AgCuO2 (space group P63/mmc), neutral Ag vacancy, 32-atom cell, from the pure elements by DFT (PBEsol) (remark: doubtful) => E$_{form}$ 1.22 eV